DFT results

1. luzonite Ga3AlAs4 (P-43m), Pt on Al's site, an ordered alloy: DD-RSH-CAM minimum Pt–As interatomic distance in charge state +2 2.41 Å, off-centre displacement of the Pt atom at charge +2 0.08 Å, minimum Pt–As interatomic distance in charge state +1 2.40 Å, off-centre displacement of the Pt atom at charge +1 0.24 Å, minimum Pt–As interatomic distance in charge state 0 2.40 Å, off-centre displacement of the Pt atom at charge 0 0.22 Å